{"compound": "F-terminated Si(100)-(2×1) (one F per dimer atom)", "system": "etch step (*Si)2CF2 + HF(g) → (*Si)CHF2 + *SiF (HF breaking the C-Si back bond; once the site has reacted with 1 F2; C in place of the reacting Si atom), 1.18 nm² surface cell", "method": "r2SCAN+rVV10", "remark": "this method missed its lab check on barriers", "activation barrier relative to the adsorbed reactants [eV]": 2.08, "barrier height relative to the separated reactants [eV]": 1.73, "backward activation energy Ea,b [eV]": 2.98, "overall forward barrier (maximum energy rise between any two states in reaction order) [eV]": 2.08}
{"compound": "hydroxylated α-cristobalite SiO2(101) (single silanols, 4.9 OH/nm²)", "system": "reaction O-AlMe(OiPr)* + NH2 → O-Al(OiPr)(CH2)* + NH3 (hydrogen abstraction by a radical; following O-H* + AlMe2(OiPr) → O-AlMe(OiPr)* + CH4; the grafted Al is bonded to one O and one OH of the surface), 1.63 nm² supercell", "method": "RPBE//r2SCAN+rVV10", "remark": "not checked against measurements; a lower path may exist; depends by tenths of an eV on whether the radical is hydrogen-bonded; depends on whether the radical takes a hydrogen bond", "energy barrier relative to the adsorbed reactants [eV]": 0.20, "ETS relative to the separated reactants [eV]": 0.20, "back-reaction barrier from the surface-bound products [eV]": 0.88, "overall Ea (max. rise from any state to a later state, incl. desorption) [eV]": 0.33}
{"compound": "amorphous HfO2 film surface with an areal OH density of 6.7/nm²", "system": "reaction imidazole → N2C3H3* + H* (by N-H scission), 1.19 nm² supercell", "method": "r2SCAN+rVV10", "remark": "this method missed its lab check on barriers; one patch of a glass that a learned potential made", "activation energy from the adsorbed state [eV]": 0.63, "TS energy relative to separated reactants [eV]": -0.89}
{"compound": "Ge(001) surface with a 2×1 surface unit cell and Cl termination", "system": "reaction SiH4(g) + Cl* → SiH3* + HCl(g) (exchange with a surface group; the two bonds swap partners) at a surface Ge atom, 2.56 nm² surface cell", "method": "RPBE//r2SCAN+rVV10", "remark": "not checked against measurements", "activation barrier relative to the adsorbed state [eV]": 1.82, "transition state energy with respect to the isolated reactants [eV]": 2.15, "reverse barrier height with respect to the products in their adsorbed state [eV]": 1.26, "effective energy barrier including the desorption step (largest climb from any state to any later state) [eV]": 2.15}
{"compound": "H/Si(001)-(2×1), H-covered everywhere but the reaction site", "system": "reaction H2O(g) → OH* + H* (dissociative adsorption) at the two atoms of one dimer (bare Ge and bare Ge), 2.36 nm² surface cell", "method": "rev-vdW-DF2//r2SCAN+rVV10", "remark": "r2SCAN+rVV10 missed its lab check on barriers", "activation barrier relative to the adsorbed state [eV]": 0.71, "transition state energy with respect to the isolated reactants [eV]": 0.20, "ΔE‡_rev [eV]": 1.38}
{"compound": "amorphous Al2O3 film surface with an areal OH density of 7.2/nm²", "system": "reaction O-H* + SiHCl3 → O-SiHCl2* + HCl, 1.11 nm² supercell", "method": "r2SCAN+rVV10", "remark": "this method missed its lab check on barriers; includes a surface proton's move; one patch of a glass that a learned potential made; other bonds change too; the slab has a lower form", "activation energy from the adsorbed state [eV]": 0.12}
{"compound": "monoclinic ZrO2(-111), hydroxylated (4.5 bridging OH per nm²)", "system": "reaction O-H* + RuO4 → O-RuO3(OH)*, 1.33 nm² supercell", "method": "r2SCAN+rVV10", "remark": "this method missed its lab check on barriers; includes a rearrangement of the surface", "activation energy from the adsorbed state [eV]": 1.02}
{"compound": "a-Si3N4 with 4.3 NH2/nm² and 4.3 NH/nm²", "system": "reaction N-H* + Ru(EtCp)(dmpd) → N-Ru(EtCp)* + Hdmpd (Ru(EtCp)(dmpd) = (2,4-dimethylpentadienyl)(ethylcyclopentadienyl)ruthenium) at a full inhibitor layer of acetylacetone (enol) (bound by Hacac + NH2* → C5H7O2* + NH3; 3.4 per nm²), less one molecule per cell,, 1.16 nm² supercell", "method": "rev-vdW-DF2//r2SCAN+rVV10", "remark": "not checked against measurements; a higher saddle may lie on the way; crowded by its periodic images; from a constrained structure, not a true saddle; its edge-sharing tetrahedra may be unusually reactive; one patch of a glass that a learned potential made; the constraint may raise the top; the slab has a lower form", "activation energy from the adsorbed state [eV]": 2.96}
{"compound": "4H-SiC(0001) with bilayer-height steps and H termination away from the reaction site", "system": "reaction CH3* + H* → CH2* + H2(g) (elimination from an adsorbed fragment; the group's H leaves with the other site's H) at an atom of a step's edge and the lower terrace's nearest (C-CH3 and Si-H), 2.62 nm² surface cell", "method": "ωB97M-V//r2SCAN+rVV10", "remark": "not checked against measurements", "energy barrier [eV]": 3.72, "reverse barrier height with respect to the products in their adsorbed state [eV]": 1.66}
{"compound": "(001) SnF4", "system": "ligand transfer F* + SiCl4 → Cl* + SiFCl3, which hands Cl to a top Sn atom (originally bonded to 6 F), 1.65 nm² surface cell", "method": "rev-vdW-DF2//r2SCAN+rVV10", "remark": "r2SCAN+rVV10 missed its lab check on barriers", "activation barrier relative to the adsorbed state [eV]": 0.96, "TS energy relative to separated reactants [eV]": 0.72, "energy barrier of the back reaction from the adsorbed products [eV]": 1.83, "overall activation barrier including product desorption (maximum energy increase from any state to a subsequent one) [eV]": 0.96}